Simulation summary

compound; space group; functional; volume [Å³/atom]
Ba2 O6 Sr1 Te1; No. 148; DFT-r2SCAN; 15.9
Ca1 O2 Ra1; No. 62; DFT-r2SCAN; 18.6
Ho1 Na2 O8 P1 W1; No. 73; DFT-r2SCAN; 14.3
Al1 Au1 La1; No. 62; DFT-r2SCAN; 23.1
Li2V12O29; C2/m; r²SCAN+U; 11.7
Sc2Rh3Zn; P-3m1; DFT-r2SCAN; 15.3
Br8 Mg3 Na2; No. 166; DFT-r2SCAN; 28.2
C8 Cu1 V15; No. 8; DFT-r2SCAN; 10.8
La1 N2 Nb1; No. 129; DFT-r2SCAN; 15.6
In2 O16 P4 Ra3; No. 14; DFT-HSE06; 14.8
Be15 Cd1 Hg16 Te32; No. 82; HSEsol; 27.5
Ba2 O6 Te1 Zn1; No. 166; DFT-r2SCAN; 14.1